DFT results

Within PBEsol, In4P2SbAs [Pmm2] (1 + 1 superlattice) is found to have a mean separation ⟨d⟩ between antimony and its 4 closest neighbors of 2.774 Å. orthorhombic In2Ga2P2SbAs [Pmm2] (2/2 SL) was studied in PBE, where its mean separation ⟨d⟩ between antimony and its 4 closest neighbors equals 2.718 Å. monoclinic InGa3As2SbP [Pm] (1/1 SL) was studied in PBEsol, where its mean separation ⟨d⟩ between antimony and its 4 closest neighbors equals 2.629 Å and its mean separation ⟨d⟩ between phosphorus and its 4 closest neighbors equals 2.470 Å.